Computed values

crystal  system  method  remark  ⁶⁷Zn quadrupolar coupling constant C_Q [MHz]
InGaZnO4 (amorphous, quench rate = 3 K/ps)  Zn atom (bonded to 4 O; 2.71 Å from the defect) at interstitial H (charge +1; as a hydroxyl; nearest metals Ga at 2.4 Å, In at 2.6 Å, Zn at 2.7 Å, Zn at 2.7 Å and Ga at 2.9 Å)  LAK on r²SCAN geometries  such values missed their lab check; a learned potential made the glass  16.3